According to ωB97X-V, the reactant complex of the gas-phase ligand exchange WHBr4 + BH3 → WH2Br3 + BH2Br (doublet) has a tungsten–boron interatomic distance for the additional bond joining the reactants of 2.39 Å, a MBO of the extra W–B bond between the two reactants of 0.50, a hydrogen–boron interatomic distance for the additional bond joining the reactants of 1.32 Å, a MBO of the extra H–B bond between the two reactants of 0.49, an overall charge on the first reactant's atoms by Hirshfeld (stockholder) partitioning of 0.13 e and an integrated spin density on the atoms of reactant 1 of 0.98.